Simulation summary

Formula & Symmetry & Theory & Energy of formation [eV/atom] \\
\hline
monoclinic As4 Ge2 Sr3 & C2/c, no. 15 & r²SCAN & -0.95 \\
triclinic H1 Ni2 O6 Te1 & P1, no. 1 & r²SCAN & -1.04 \\
hexagonal Al5 C3 N1 & P6_3mc, no. 186 & r2SCAN+rVV10 & -0.49 \\
monoclinic ordered Ga0.0625Al1.9375GeTe & P2, no. 3 & HSEsol & -0.26 \\